DFT results

* Sb2SeTe2 (space group C2/m), sheet, 2 layers: rev-vdW-DF2 electron affinity 4.7 eV
* (11-20)-oriented ordered Sn$_{0.25}$Ge$_{0.75}$Se$_{0.75}$Te$_{0.25}$ surface (space group R3m), 4.0 Å film: HSE06 electron affinity 3.7 eV
* SnHg3Se4 (space group I-42m), (100) surface, 12.5 Å film: r2SCAN electron affinity 4.3 eV
* (010)-oriented BiY$_{2}$SbO$_{8}$ surface (space group Cmmm), 3.6 Å film: PBEsol electron affinity 5.4 eV
* (010)-oriented Ge$_{2}$Bi$_{2}$Se$_{5}$ surface (space group Cm), 11.5 Å film: TM electron affinity 3.7 eV
* (100)-oriented ordered Ga$_{0.2}$Al$_{0.8}$P$_{0.2}$As$_{0.8}$ surface (space group Imm2), 6.0 Å film: PBEsol electron affinity 5.1 eV
* Ba2Cu2O3, (100) film, about 13 Å thick (on the ordered crystal's own axes): HISS electron affinity 1.1 eV
* In2PbF4 (space group I4/mmm), sheet, 1 layer: rVV10 electron affinity 2.6 eV
* (100)-oriented GaCsP surface (space group Immm), 3.8 Å film: r2SCAN electron affinity 2.0 eV
* PtSnS$_{3}$Se (space group Cm), atomically thin sheet, 2 layers: r2SCAN-L (remark: doubtful) electron affinity 4.9 eV
* cadmium monoxide (CdO) (space group P6$_{3}$/mmc), (0001) facet, 9.5 Å film: OFR2 electron affinity 4.9 eV
* (100)-oriented ordered Mg$_{0.5}$Zn$_{0.5}$O surface (space group Pmma), 19.1 Å film: HSE06 electron affinity 2.0 eV